DFT results

According to r2SCAN meta-GGA, AgInGeS4 [I-4] has a r2SCAN E$_g$ w/o SOC of 1.90 eV.
At the r2SCAN meta-GGA level, triclinic C$_{15}$H$_{20}$O$_4$S [P$\bar{1}$, no. 2] shows a r2SCAN E$_g$ w/o SOC of 3.60 eV.